{"formula": "gas-phase reaction between OsO4 and H2 yielding the addition product OsO2(OH)2", "xc": "PBE0-D3(BJ)//ωB97X-D3(BJ)", "remark": "not checked against measurements", "reaction enthalpy at 298 K [kJ/mol]": -128.5}
{"formula": "gas-phase reaction ReF6 + H2O → ReF5(OH) + HF", "xc": "CCSD(T)//PBE0-D3(BJ)", "remark": "not checked against measurements; spin-orbit coupling is treated only roughly", "reaction enthalpy at 298 K [kJ/mol]": -9.2}
{"formula": "gas-phase reaction BCl2(NiPr2) → BCl2(NHiPr) + propene", "xc": "PBE0-D3(BJ)", "remark": "not checked against measurements", "reaction enthalpy at 298 K [kJ/mol]": 63.0, "reaction entropy at 298 K and 1 bar [J/(mol K)]": 198}
{"formula": "homogeneous gas reaction in which RhCl3 and Si2H6 swap ligands to yield RhHCl2 and SiH3SiH2Cl", "xc": "PBE0-D3(BJ)//ωB97X-D3(BJ)", "remark": "not checked against measurements; a ground state's spin is unsure", "reaction enthalpy at 298 K [kJ/mol]": -111.0}
{"formula": "the gas-phase ligand exchange Al(CH3CH(CH3)O)(CH3)2 + Zn(C2H5)2 → Al(C2H5)(CH3)2 + Zn(CH3CH(CH3)O)(C2H5)", "xc": "r²SCAN-D4//ωB97X-D3(BJ)", "remark": "not checked against measurements", "reaction enthalpy at 298 K [kJ/mol]": 74.6}
{"formula": "the gas-phase reaction In(iBu)3 → InH(iBu)2 + Me2C=CH2", "xc": "PBE0-D3(BJ)", "remark": "not checked against measurements", "reaction enthalpy at 298 K [kJ/mol]": 90.3, "reaction entropy at 298 K and 1 bar [J/(mol K)]": 166}
{"formula": "gas-phase reaction cyclo[CH(CH3)CH2CH2CH2CH2CH2] → cyclo[C(CH3)CH2CH2CH2CH2CH2] + H", "xc": "rev-vdW-DF2//PBE0-D3(BJ)", "remark": "not checked against measurements", "reaction enthalpy at 298 K [kJ/mol]": 394.2}
{"formula": "bimolecular oxidative-addition reaction between RhCl(CO)2(g) and N2H4(g) producing Rh(NH2)2Cl(CO)2(g)", "xc": "r²SCAN-D4//ωB97X-D3(BJ)", "remark": "the same calculation in ωB97M-V missed its lab check on transition metals' reaction enthalpies", "reaction enthalpy at 298 K [kJ/mol]": -66.2}
{"formula": "gas-phase reaction HN(CH3)2 + Si(OCH3)(OSiH3)3 → Si(OH)(OSiH3)3 + N(CH3)3", "case": "second reactant: a molecular model of a methoxy group; surface modeled: silica", "xc": "PW6B95-D3(BJ)//ωB97X-D3(BJ)", "remark": "not checked against measurements", "reaction enthalpy at 298 K [kJ/mol]": -35.4}
{"formula": "gas-phase abstraction Ni(tmeda)Cl2 + H → Ni(CH3N(CH2)CH2CH2N(CH3)CH3)Cl2 + H2", "case": "tmeda: tetramethylethylenediamine", "xc": "PW6B95-D3(BJ)//ωB97X-D3(BJ)", "remark": "the same calculation in ωB97M-V missed its lab check on transition metals' reaction enthalpies; spin-contaminated", "reaction enthalpy at 298 K [kJ/mol]": -96.0}
{"formula": "gas-phase reaction CH3CH(CH3)OH → CH3CHOH + CH3", "xc": "r²SCAN-D4//PBE0-D3(BJ)", "remark": "not checked against measurements", "reaction enthalpy at 298 K [kJ/mol]": 324.3}
{"formula": "homogeneous gas reaction in which CuCl and Al(C2H5)3 swap ligands to yield Cu(C2H5) and Al(C2H5)2Cl", "xc": "CCSD(T)//ωB97X-D3(BJ)", "remark": "not checked against measurements", "reaction enthalpy at 298 K [kJ/mol]": -37.9}
{"formula": "gas-phase reaction Si(nPr)Cl3 + HF → SiFCl3 + C3H8", "xc": "PBE0-D3(BJ)", "reaction enthalpy at 298 K [kJ/mol]": -107.2, "reaction entropy at 298 K and 1 bar [J/(mol K)]": 14}
{"formula": "the gas-phase reaction GaCl2(NEtMe) → GaHCl2 + MeN=CHMe", "xc": "CCSD(T)//PBE0-D3(BJ)", "remark": "not checked against measurements", "reaction enthalpy at 298 K [kJ/mol]": 116.0}
{"formula": "gas-phase reaction MoCl4(thf)2 + H2 → MoHCl3(thf)2 + HCl", "case": "thf: tetrahydrofuran", "xc": "PBE0-D3(BJ)", "remark": "not checked against measurements", "reaction enthalpy at 298 K [kJ/mol]": 113.0, "reaction entropy at 298 K and 1 bar [J/(mol K)]": 49}
{"formula": "the gas-phase silylation SiCl4 + SiH4 → SiH3SiCl3 + HCl", "xc": "PW6B95-D3(BJ)//ωB97X-D3(BJ)", "remark": "not checked against measurements", "reaction enthalpy at 298 K [kJ/mol]": 83.6}